Simulation summary

Q: What does r2SCAN+rVV10 give for a neutral Se vacancy in K2Ag2GeSe4 [Fddd]?
A: The vacancy-induced change in total magnetic moment is 0.00 μ_B.

Q: What does r²SCAN give for a neutral O vacancy in YNb2O6 [C2/m]?
A: The vacancy-induced change in total magnetic moment is 0.05 μ_B.

Q: What does r²SCAN give for a neutral missing N atom (V_N) in Ba2GeN [Pnma, no. 62]?
A: The vacancy-induced change in total magnetic moment is -0.67 μ_B.

Task: estimate the r²SCAN result for a neutral missing Al atom (V_Al) in Al3PtLa [I4mm, no. 107].
Answer: vacancy-induced change in total magnetic moment 0.00 μ_B

Q: What does r²SCAN give for a neutral Mg vacancy in BaMg2Au3 [P6/mmm]?
A: The vacancy-induced change in total magnetic moment is 0.00 μ_B.

Task: estimate the r²SCAN result for a neutral missing Se atom (V_Se) in Ga2AgAsSe2 [I-4m2, no. 119].
Answer: vacancy-induced change in total magnetic moment 0.00 μ_B

Task: estimate the r²SCAN result for a neutral missing Zn atom (V_Zn) in In2ZnAg2S5 [Cm, no. 8] (remark: unsure).
Answer: vacancy-induced change in total magnetic moment 0.00 μ_B

Q: What does r²SCAN give for a neutral missing Zn atom (V_Zn) in Zn2RhLi5 [R-3m, no. 166]?
A: The vacancy-induced change in total magnetic moment is 0.00 μ_B.

Task: estimate the r2SCAN+U result for a neutral missing O atom (V_O) in Ni2Fe3NbP6O24 [R3, no. 146].
Answer: vacancy-induced change in total magnetic moment 0.00 μ_B

Q: What does r²SCAN give for a neutral missing O atom (V_O) in OsNiBa2O6 [Fm-3m, no. 225]?
A: The vacancy-induced change in total magnetic moment is 2 μ_B.

Q: What does r²SCAN give for a neutral missing Hf atom (V_Hf) in TiHf3Sr4O12 [P-1, no. 2]?
A: The vacancy-induced change in total magnetic moment is 0.00 μ_B.

Q: What does r²SCAN give for a neutral missing O atom (V_O) in 6H-perovskite Ru2BiBa3O9?
A: The vacancy-induced change in total magnetic moment is 2 μ_B.

Task: estimate the r²SCAN result for a neutral missing O atom (V_O) in n = 2 Ruddlesden–Popper Ti2Sr3O7.
Answer: vacancy-induced change in total magnetic moment 0.00 μ_B

Task: estimate the r²SCAN result for a neutral missing S atom (V_S) in Ag2Ba3S4 [C2/c, no. 15].
Answer: vacancy-induced change in total magnetic moment 0.00 μ_B

Task: estimate the r²SCAN result for a neutral missing Zn atom (V_Zn) in ZnBa2N2 [I4/mmm, no. 139].
Answer: vacancy-induced change in total magnetic moment 2.05 μ_B

Task: estimate the r²SCAN result for a neutral missing N atom (V_N) in ZrLuCN [P4/mmm, no. 123].
Answer: vacancy-induced change in total magnetic moment 0.00 μ_B